Computed values

vdW-DF-cx predicts that Pt₃Ge in I4/mcm, no. 140 (remark: doubtful: the average over energy may be far from the value at the Fermi level itself, and can even change the other way) has a DOS near EF (about ±0.2 eV) of 0.265 states/eV per atom. DFT (PBEsol) predicts that Li5SbO5 in C2/m has a formation energy of -2.0 eV atom⁻¹. DFT (PBEsol) gives Ta₆V₂Pt in Immm, no. 71 a lowest zone-center optical phonon frequency (negative if imaginary) of 87.96 cm⁻¹. PBEsol+D3(BJ) predicts that Sr₂SeI₂ in R-3m, no. 166 has a formation energy of -2.1 eV atom⁻¹. DFT (PBEsol) gives ZrCoNiZn in F222, no. 22 (-1.5% (110) biaxial strain) (remark: doubtful: it relaxed to a cell whose proportions differ from the given one's by over 8%) a DOS near EF (about ±0.2 eV) of 0.754 states/eV per atom, a mean Fermi speed of 3.353 10⁵ m/s, a strain energy per atom of 0.464 meV per atom and an average in-plane normal stress (+ tensile, − compressive) of -0.440 GPa. r2SCAN meta-GGA gives Cd₂Zn₃S₂Te₃ in R3m, no. 160 (+1% (0001) biaxial strain) a calculated band gap of 0.6 eV. SevenNet-0 (machine-learned potential) gives ScZn₃AlO₆ in R3m, no. 160 a lowest zone-center optical phonon frequency (negative if imaginary) of 61.99 cm⁻¹. vdW-DF-cx predicts that BaSrHf₂O₆ in P4/mmm, no. 123 has a me* of 0.46 mₑ. DFT (PBEsol) gives Nb₆AgPd₃ in Amm2, no. 38 a V/N of 17 Å³ per atom. r2SCAN meta-GGA predicts that Sc₂In₂SbTe₃ in Imm2, no. 44 (remark: doubtful: it includes the strain energy of another functional's geometry) has a formation energy of -0.8 eV atom⁻¹. HSE06 hybrid DFT predicts that LaCr₄Se₈ in R-3m, no. 166 (↑↓↑↓ spin stacking of (10-10) planes) has a magnetic moment of 0.0 μB/atom. PET-OMat-S (machine-learned potential) gives HfPdMn in I4mm, no. 107 (remark: not the ground state; without LO-TO splitting) an ω_max(Γ) of 197 cm⁻¹. DFT (PBEsol) gives CsRb3P2Br10 in Pmm2 (on the lattice of CsRb3P2Cl10) a ΘD (elastic) of 170.5 K. HSE12s gives Hf4TiN4 in I4/m a calculated band gap of 0.0 eV. HSE06 hybrid DFT predicts that Rh₂CoAgAl₄ in R-3m, no. 166 has a V/N of 13 Å³ per atom. rVV10 gives PdNb₂Te₆ in C2/m, no. 12 a V/N of 28 Å³ per atom.